Calculated properties

* NbWTe4 (space group P-6m2): r2SCAN meta-GGA electronic density of states near the Fermi level (within about 0.2 eV) 0.513 states/eV per atom